DFT results

bare NiSi(010), in the setting Pnma, whose b is the shortest axis, surface Ni atom (bonded to 4 Si, and to Si of the adsorbate; level with the adsorbate-free surface's top heavy atom) beside reacted SiCl2 (split into ClSi (on Ni and Si) and Cl (on Si)), coverage 0.89 per nm²
functional: r²SCAN+rVV10
remark: the thin slab distorts; the surface is metastable, as it has a lower form; other products may be lower
min. Ni-Si bond distance: 2.24 angstrom
largest bond length d(Ni–Si): 2.35 angstrom
interatomic distance of the Ni-Si bond (substrate to adsorbate): 2.35 angstrom